First-principles data

At the DFT (r2SCAN) level, a Ga atom (bonded to 4 O; 3.99 Å from the defect) (the higher in shift of 2 such) at an O vacancy (charge 0; the missing O was bonded to 1 In, 1 Ga and 2 Zn; nearest metals Ga at 1.8 Å, In at 2.3 Å, Zn at 2.5 Å, Zn at 2.5 Å and Zn at 3.2 Å) in amorphous InGaZnO4 (a-InGaZnO4) (remark: not checked against measurements; a learned potential made the glass; with the core hole its sign may differ) shows an initial-state Ga 1s binding-energy shift (relative to its element's mean in the defect-free film) of 0.09 eV and an initial-state Ga 1s binding-energy shift (relative to the same atom without the defect) of -0.12 eV. According to B2GP-PLYP-D3(BJ)//ωB97X-D3(BJ), the gas-phase dissociative electron attachment e⁻ + Hthd → (CH3)2CC(OH)CHC(O)C(CH3)3 + CH3⁻ (parent molecule: 2,2,6,6-tetramethyl-3,5-heptanedione (enol)) (remark: not checked against measurements) has a thermochemical threshold energy at 0 K of 3.15 eV. At the r2SCAN-D4//ωB97X-D3(BJ) level, the Sb(OH)2 + O⁺ + 2e⁻ channel in the electron ionization of gas-phase SbO(OH)2 (remark: not checked against measurements) shows a thermochemical threshold energy at 0 K of 17.11 eV. At the RPBE//r2SCAN+rVV10 level, the reaction Cl* + H* → HCl(g) (recombinative desorption) at neighbouring atoms of two dimers in one row (Si-Cl and Si-H) on otherwise H-covered Si0.75Ge0.25(001)-2×1, strained to the lattice of Si (−1.0%) (2.36 nm² cell) (remark: not checked against measurements; one random arrangement of the alloy) shows a reaction energy (to the separated products) of 2.78 eV.